Simulation summary

Task: estimate the a collision-limit estimate on ωB97M-V//PBE0-D3(BJ) result for the gas-phase reaction Mg(iBu)2 → Mg(iBu) + iBu (remark: not checked against measurements).
Answer: upper limit of log10 k∞ (k∞ in s⁻¹) at 200 °C -8.1, upper limit of log10 k∞ (k∞ in s⁻¹) at 300 °C -3.1 and upper limit of log10 k∞ (k∞ in s⁻¹) at 400 °C 0.4

Q: What does LAK on r2SCAN geometries give for an In atom (bonded to 6 O; 3.57 Å from the defect) at interstitial H (charge +1; as a hydroxyl; nearest metals Zn at 2.4 Å, Ga at 2.5 Å, In at 2.8 Å, In at 2.9 Å and Zn at 2.9 Å) in glassy InGaZnO$_{4}$ (remark: such values missed their lab check, which had only other elements; a learned potential made the glass; includes a lasting rearrangement of the glass)?
A: The nuclear quadrupole interaction constant C_Q(¹¹⁵In) is 112 MHz.

Task: estimate the B3LYP-D4/C-PCM result for the first transition state in the aqueous cleavage of the Ga-As bond of Ga(OH)2(H2O)-AsH2 (a cluster model of GaAs) by acid hydrolysis with H3O⁺ (4 further explicit waters, etchant at 1 mol/L, hydrolysis; at this point: 3 H transfers).
Answer: Ga–As distance to the leaving group 2.427 Å and abs(ν$_{imag}$) 1074 cm⁻¹

Q: What does RPBE//rev-vdW-DF2 give for the elementary step CH$_{3}$C(C)C(CH)O* + * → CH$_{3}$C(C)CO* + CH* on Ru(0001) (remark: not checked against measurements)?
A: The reaction energy at infinite separation of the adsorbed species is -0.40 eV.

Task: estimate the LAK on r2SCAN geometries result for an O atom (bonded to 4 In; 2.34 Å from the defect) at an O vacancy (charge +2; the missing O was bonded to 3 In and 1 Ga; nearest metals Ga at 1.6 Å, In at 2.1 Å, In at 2.5 Å, In at 2.8 Å and In at 3.3 Å) in amorphous In-Ga-Zn-O (In:Ga:Zn = 4:1:1) (remark: such values missed their lab check; a learned potential made the glass).
Answer: ¹⁷O QCC (C_Q) 2.09 MHz

Task: estimate the HSE06 result for W-substitutional Rh in freestanding ML 2H-WS$_{2}$ (remark: such values missed their lab check).
Answer: E(0/-) - E$_{VBM}$ 1.61 eV, E$_{CBM}$ - E(0/-) 0.75 eV, (0/-1) charge transition level relative to the vacuum level -4.50 eV, E(-/2-) - E$_{VBM}$ 2.81 eV, E$_{CBM}$ - E(-/2-) -0.45 eV and (-1/-2) charge transition level relative to the vacuum level -3.30 eV

Task: estimate the HSE06 result for substitutional S paired with interstitial C (S$_{\mathrm{Si}}$–C$_{\mathrm{i}}$) in elemental silicon (charge +1, spin 1/2, about Cs symmetry, nucleus: Si with 1 C at 1.89 Å and 3 Si at 2.34 to 2.43 Å, 1.89 Å from the atom with the most spin) (remark: the isotropic part lacks core polarization).
Answer: ²⁹Si A-tensor principal component of least magnitude 31.8 MHz, intermediate-magnitude principal value of the ²⁹Si hyperfine tensor 32.9 MHz and largest-magnitude principal value of the ²⁹Si hyperfine tensor 35.3 MHz

Task: estimate the HSE06 result for ScPtGe in Pnma, No. 62 (relaxed using the r2SCAN functional, b the shortest axis and c the longest).
Answer: ρ₀λ product along a (constant mean free path approximation) 22.1 ×10⁻¹⁶ Ω m², (ρ₀λ)_b, constant mean free path 11.3 ×10⁻¹⁶ Ω m², ρλ along the c axis at constant λ 31.2 ×10⁻¹⁶ Ω m² and ρλ product (constant mean free path, from the direction-averaged conductivity) 18.1 ×10⁻¹⁶ Ω m²

Task: estimate the B2GP-PLYP-D3(BJ)//ωB97X-D3(BJ) result for the gas-phase dissociative ionization e⁻ + GaH2(SMe) → GaH2⁺ + SMe + 2 e⁻ (remark: not checked against measurements).
Answer: thermochemical reaction threshold ΔE(0 K) 10.51 eV

Task: estimate the r2SCAN result for Ru_Cu at the ISF on the (111) plane in copper in Fm$\bar{3}$m, No. 225.
Answer: ruthenium Bader net charge at the nearest site to the fault plane -0.24 e, shortest interatomic distance from Ru at the site adjacent to the fault plane (closest site) 2.554 Å, ruthenium Bader net charge away from the fault (bulk-like site) -0.24 e, nearest-neighbor distance of Ru far from the fault 2.556 Å and V$_{rel}$ (far from the fault) 3.0 Å³

Q: What does r2SCAN+rVV10 give for the (100) 180° DW in polar Pca21-phase ZrO$_{2}$ (with the tetragonal pattern reversed and the polar layers in register) (remark: not checked against measurements)?
A: The calculated bandgap energy (of a single domain, on the supercell's k-mesh) is 4.40 eV, the calculated bandgap energy (with the walls, on the supercell's k-mesh) is 4.42 eV, the valence band maximum referenced to the monodomain VBM is -0.03 eV and the conduction band edge relative to a single domain's is -0.01 eV.

Task: estimate the r2SCAN on rescaled PBEsol geometries result for a freestanding [100]-oriented nanowire, 0.73 nm in diameter, of cobalt metal in Fm$\bar{3}$m, No. 225 (periodic cell containing 14 atoms) (remark: not checked against measurements).
Answer: excess energy with respect to bulk at 0 K 1.031 eV per atom and (E − E$_{bulk}$)/A at 0 K (A the nominal surface area) 2.83 J m-2

Q: What does PBE0-D3(BJ) give for the gas-phase reaction Si(NiPr2)(OMe)3 → SiH(OMe)3 + iPrN=CMe2 (remark: not checked against measurements)?
A: The heat of reaction at 298 K (ΔH, negative if exothermic) is 144.0 kJ/mol and the molar reaction entropy Δ_rS_m at 298 K and 1 bar is 211 J/(mol K).

Q: What does CCSD(T)//ωB97X-D3(BJ) give for cleavage of the InCl$_{3}$–CO bond in gas-phase InCl$_{3}$(CO) (remark: not checked against measurements)?
A: The bond dissociation energy at 0 K is 0.34 eV.

Task: estimate the HSE06 result for ZnO (wurtzite), In content 12.5% of cation sites, compensating cation vacancies 6.25% of cation sites (0 GPa, Zn$_{39}$In$_{6}$O$_{48}$ quasirandom supercell, single configuration, one polar domain) (remark: the same calculation in r2SCAN+rVV10 missed its lab check).
Answer: piezoelectric charge coefficient (d33) 14.6 pm/V, piezoelectric charge coefficient (d31) -5.8 pm/V, piezoelectric charge coefficient (d15) -8.5 pm/V and thin-film piezoelectric coefficient d33,f along c, substrate-clamped 8.46 pm/V

Task: estimate the r2SCAN+rVV10 result for CF2 adsorbed on fluorinated monoclinic HfO2(-111), with 18.3 F per nm² (coverage 0.76 per nm², intact) (remark: the surface is metastable, as it has a lower form).
Answer: surface deformation energy 0.36 eV, energy cost of distorting the adsorbate from its free geometry to its adsorbed geometry 0.06 eV, interaction energy of the deformed adsorbate and surface -1.45 eV, nonlocal vdW term of the adsorption energy -0.24 eV, ZPE change on adsorption 0.09 eV and highest normal-mode wavenumber of the adsorbate in the harmonic approximation 1327 cm⁻¹